HSE06 hybrid DFT gives K2PtCl6-type Cl₆Cs₂Tc a calculated band gap of 3.3 eV.
r2SCAN meta-GGA predicts that Sr2Pd4As3 (I-4m2) has a net moment of 0.0 μB/atom.
HSE06 hybrid DFT gives GeHg₂O₄ (Pnma) an energy of formation of -0.8 eV/atom.
DD-r2SCANH with spin-orbit coupling predicts that S₃Se₃Zr₂ (Pm) has a calculated band gap of 1.4 eV.
r2SCAN+U gives BaNi₂O₁₅Sc₈ (Cmc2₁) (remark: the magnetic order is undecided) a largest atomic moment of 1.68 μB, a magnetisation of 0.00 T and a lead of parallel spins over the best other order of -1 meV per magnetic atom.
r2SCAN meta-GGA gives a (001)-oriented surface of LiO₂Sc (I4₁/amd) a surface energy of 1.0 J/m2.
phonons alone in PBEsol, at 300 K gives B₂C₂Y (P4/mbm) a mean free path of electrons at 300 K of 11.2 nm.
r2SCAN meta-GGA predicts that a (112̄0)-oriented surface of Rh₆Si₄Sr (P6̄m2) has a work function of 4.2 eV.
r2SCAN+rVV10 gives In₃Rh₄Sc (I4/mmm) a spin polarisation of the current, negative for the minority spin of 0.00 %, a root-mean-square Fermi velocity of 5.20 10⁵ m/s, a lowest plasma frequency of any direction of 3.14 eV, a resistivity times mean free path of 18.6 10⁻¹⁶ Ω m², a resistivity times mean free path, along the best axis of 15.4 10⁻¹⁶ Ω m² and a resistivity times mean free path, along the worst axis of 31.6 10⁻¹⁶ Ω m².
isotropic Eliashberg theory in r2SCAN gives AgLa₃Ru (Pnma) a superconducting temperature by isotropic Eliashberg theory in r2SCAN, with any correction for spin-orbit coupling of 2.5 K.
r2SCAN+rVV10 gives BiAsTe3 (P21/m) a shear modulus of 14 GPa and a Young's modulus of 37 GPa.
r2SCAN+U predicts that GeO₂ (P3̄1m) has an energy of formation of -1.8 eV/atom. As measured, GeO2 (phase not stated) has a formation enthalpy of -580 kJ/mol, or -2.004 eV/atom (298 K).